Calculated properties

- calcium diantimonide (CaSb₂) in P2₁/m, monoclinic: GGA-PBE theoretical density 5.45 g/cm³, E_hull (compound itself excluded from the hull) -2 meV per atom, cohesive energy (E_coh) 3.05 eV per atom, density of states at the Fermi energy 0.29 per eV per atom
- ordered Cu₃Ga₀.₅Al₀.₅ in P6̄m2, hexagonal: r²SCAN theoretical density 8.23 g/cm³, E_hull (compound itself excluded from the hull) 6 meV per atom, cohesive energy (E_coh) 3.87 eV per atom, density of states at the Fermi energy 0.31 per eV per atom
- AgK in R3̄m, rhombohedral: r2SCAN+rVV10 theoretical density 3.01 g/cm³, E_hull (compound itself excluded from the hull) 100 meV per atom, cohesive energy (E_coh) 1.94 eV per atom, density of states at the Fermi energy 0.36 per eV per atom
- Rh₅NbCsAs₂ in P4/mmm, tetragonal: GGA-PBE theoretical density 8.20 g/cm³, cohesive energy (E_coh) 5.25 eV per atom, density of states at the Fermi energy 0.67 per eV per atom
- Os₃Sc₃GeSi₂ in P6̄2m, hexagonal: r²SCAN theoretical density 9.82 g/cm³, E_hull (compound itself excluded from the hull) 119 meV per atom, cohesive energy (E_coh) 6.23 eV per atom, density of states at the Fermi energy 0.22 per eV per atom
- Ca3GeO5 in P63mc: r²SCAN theoretical density 3.52 g/cm³, cohesive energy (E_coh) 5.57 eV per atom; vs measured: Ca3GeO5 (triclinic, P-1): density 3.55 g/cm³
- TbPd2P2 in I4/mmm: r²SCAN theoretical density 8.75 g/cm³, E_hull (compound itself excluded from the hull) 22 meV per atom, density of states at the Fermi energy 0.23 per eV per atom
- NaBaHO in P4/mmm: r²SCAN theoretical density 3.89 g/cm³, E_hull (compound itself excluded from the hull) 82 meV per atom, cohesive energy (E_coh) 3.51 eV per atom